We ran a learned potential, on a structure that the potential relaxed and DFT didn't on GeIr2S3 [Pc] and found that its volume after relaxation with a machine-learning interatomic potential instead of DFT is 15.50 Å³/atom, its ΔEf with both energy and relaxation from an ML potential instead of DFT is -0.504 eV atom⁻¹ and its ΔE_MLIP vs. competing phases (MLIP-relaxed, not DFT-relaxed) is 21 meV atom⁻¹. We ran a learned potential, on a structure that the potential relaxed and DFT didn't on AgO3Os [Fd-3m] and found that its volume after relaxation with a machine-learning interatomic potential instead of DFT is 12.92 Å³/atom, its ΔEf with both energy and relaxation from an ML potential instead of DFT is -0.679 eV atom⁻¹ and its ΔE_MLIP vs. competing phases (MLIP-relaxed, not DFT-relaxed) is 46 meV atom⁻¹.